Computed values

am-InGaZnO4 with a surface OH concentration of 6.9 per nm², surface Ga atom (bonded to 4 O, and to O of the adsorbate; 2.6 Å below the adsorbate-free surface's top heavy atom) beside intact adsorbed H2O, coverage 0.86 per nm² by PBEsol ΔSCF on r2SCAN+rVV10 geometries (remark: its lab check passed, but had no case like this; one small patch, and a learned potential made the glass; the surface is metastable, as it has a lower form; its calibration, in a metal, may not carry over) -> Ga 2p3/2 core-level binding energy (CLBE, from the surface's pre-adsorption vacuum level, aligned to one measured peak) 1121.99 eV
bare TiN(100), Ga atom (bonded to 3 C, and to N of the surface) of intact adsorbed GaEt3, coverage 0.86 per nm² by RPBE ΔSCF on r2SCAN+rVV10 geometries (remark: its lab check passed, but had no case like this; its calibration, in a metal, may not carry over; the hole is probably overscreened in this small cell) -> binding energy Eb of the gallium 2p3/2 level with respect to the Fermi energy after calibration to one experimental line 1117.20 eV
bare GaN(10-10), surface Ga atom (bonded to 4 N, and to Hf of the adsorbate; 1.2 Å below the adsorbate-free surface's top heavy atom) beside the adsorbed product of the step HfCl4 → HfCl3* + Cl*, coverage 1.01 per nm² by PBEsol ΔSCF on r2SCAN+rVV10 geometries (remark: its lab check passed, but had no case like this; its calibration, in a metal, may not carry over; the product may have lower forms) -> Ga 2p3/2 core-level binding energy (CLBE, from the surface's pre-adsorption vacuum level, aligned to one measured peak) 1121.97 eV
clean Ru(0001), Ga atom (bonded to 3 C, and to 3 Ru of the surface) of intact adsorbed GaEt3, coverage 0.99 per nm² by PBEsol ΔSCF on r2SCAN+rVV10 geometries (remark: its lab check passed, but had no case like this; its calibration, in a metal, may not carry over; at best metastable, as a reacted form is lower) -> binding energy Eb of the gallium 2p3/2 level with respect to the Fermi energy after calibration to one experimental line 1115.91 eV
gaseous tris(diethylamido)gallium (Ga(NEt2)3), Ga atom (bonded to 3 N), isolated molecule by PBEsol ΔSCF on r2SCAN+rVV10 geometries (remark: its lab check passed, but lacked some of these elements; its calibration, in a metal, may not carry over) -> Ga 2p3/2 binding energy (referenced to the vacuum level, calibrated to one measured line) 1122.28 eV
hydroxylated α-cristobalite SiO2(101) (single silanols, 4.9 OH/nm²), Ga atom (bonded to 3 C, and to O of the surface) of intact adsorbed GaMe3, coverage 0.61 per nm² by HSE06 ΔSCF on r2SCAN+rVV10 geometries (remark: its lab check passed, but had no case like this; its calibration, in a metal, may not carry over) -> Ga 2p3/2 core-level binding energy (CLBE, from the surface's pre-adsorption vacuum level, aligned to one measured peak) 1121.95 eV
gaseous gallium triiodide (GaI3), Ga atom (bonded to 3 I), isolated molecule by HSE06 ΔSCF on r2SCAN+rVV10 geometries (remark: its lab check passed, but lacked some of these elements; its calibration, in a metal, may not carry over) -> Ga 2p3/2 binding energy (referenced to the vacuum level, calibrated to one measured line) 1125.28 eV
gaseous triethylgallium (GaEt3), Ga atom (bonded to 3 C), isolated molecule by PBEsol ΔSCF on r2SCAN+rVV10 geometries (remark: its lab check passed, but lacked some of these elements; its calibration, in a metal, may not carry over) -> Ga 2p3/2 binding energy (referenced to the vacuum level, calibrated to one measured line) 1122.66 eV
clean Ir(111), Ga atom (bonded to 3 Cl, and to Ir of the surface) of intact adsorbed GaCl3, coverage 0.98 per nm² by RPBE ΔSCF on r2SCAN+rVV10 geometries (remark: its lab check passed, but had no case like this; its calibration, in a metal, may not carry over; at best metastable, as a reacted form is lower) -> binding energy Eb of the gallium 2p3/2 level with respect to the Fermi energy after calibration to one experimental line 1116.73 eV
gaseous gallium monochloride (GaCl), Ga atom (bonded to Cl), isolated molecule by r2SCAN ΔSCF on r2SCAN+rVV10 geometries (remark: its lab check passed, but lacked some of these elements; its calibration, in a metal, may not carry over) -> Ga 2p3/2 binding energy (referenced to the vacuum level, calibrated to one measured line) 1125.40 eV
clean Cu(111), Ga atom (in ClGa; bonded to Cl, and to 3 Cu of the surface) of reacted GaCl3 (split into ClGa (on Cu) and 2 × Cl (on Cu)), coverage 1.14 per nm² by r2SCAN ΔSCF on r2SCAN+rVV10 geometries (remark: its lab check passed, but had no case like this; its calibration, in a metal, may not carry over; other products may be lower) -> binding energy Eb of the gallium 2p3/2 level with respect to the Fermi energy after calibration to one experimental line 1116.89 eV
fluorinated β-Ga2O3(010), with 2.9 terminal F and 8.7 bridging F per nm², surface Ga atom (bonded to 5 O and F; 2.9 Å below the surface's top heavy atom; one of 4 alike) by PBEsol ΔSCF on r2SCAN+rVV10 geometries (remark: its lab check passed, but had no case like this; the surface is metastable, as it has a lower form; its calibration, in a metal, may not carry over) -> Ga 2p3/2 binding energy (referenced to the vacuum level, calibrated to one measured line) 1124.40 eV
bare GaAs(110), surface Ga atom (bonded to 3 As, and to Cl and Hf of the adsorbate; 0.6 Å below the adsorbate-free surface's top heavy atom) beside intact adsorbed HfCl4, coverage 0.74 per nm² by HSE06 ΔSCF on r2SCAN+rVV10 geometries (remark: its lab check passed, but had no case like this; its calibration, in a metal, may not carry over) -> Ga 2p3/2 core-level binding energy (CLBE, from the surface's pre-adsorption vacuum level, aligned to one measured peak) 1122.12 eV
clean Al(111), Ga atom (in C2H6Ga; bonded to 2 C, and to 2 Al of the surface) of reacted GaMe3 (split into C2H6Ga (on Al) and CH3 (on Al)), coverage 0.91 per nm² by PBEsol ΔSCF on r2SCAN+rVV10 geometries (remark: its lab check passed, but had no case like this; its calibration, in a metal, may not carry over; other products may be lower) -> binding energy Eb of the gallium 2p3/2 level with respect to the Fermi energy after calibration to one experimental line 1116.19 eV
hydroxyl-terminated wurtzite ZnO(0001) with bridging OH at a surface density of 5.6 nm⁻², Ga atom (in C4H10Ga; bonded to 2 C, and to 2 O of the surface) of the adsorbed product of the step O-H* + GaEt3 → O-GaEt2* + C2H6, coverage 0.92 per nm² by HSE06 ΔSCF on r2SCAN+rVV10 geometries (remark: its lab check passed, but had no case like this; the slab has an unscreened polarization field; the slab's own field lowers the top's lines by roughly 0.2 eV against the substrate's; its calibration, in a metal, may not carry over; the product may have lower forms) -> Ga 2p3/2 core-level binding energy (CLBE, from the surface's pre-adsorption vacuum level, aligned to one measured peak) 1119.62 eV
am-HfO2 with a surface OH concentration of 6.7 per nm², Ga atom (bonded to 3 C, and to O of the surface) of intact adsorbed GaEt3, coverage 0.84 per nm² by r2SCAN ΔSCF on r2SCAN+rVV10 geometries (remark: its lab check passed, but had no case like this; one small patch, and a learned potential made the glass; its calibration, in a metal, may not carry over) -> Ga 2p3/2 core-level binding energy (CLBE, from the surface's pre-adsorption vacuum level, aligned to one measured peak) 1120.29 eV
bare RuAl(110), Ga atom (bonded to 2 C, and to 2 Ru and Al of the surface) of intact adsorbed GaEt3, coverage 1.00 per nm² by r2SCAN ΔSCF on r2SCAN+rVV10 geometries (remark: its lab check passed, but had no case like this; partly dissociated, with a bond stretched by over 18%; its calibration, in a metal, may not carry over; at best metastable, as a reacted form is lower) -> binding energy Eb of the gallium 2p3/2 level with respect to the Fermi energy after calibration to one experimental line 1116.15 eV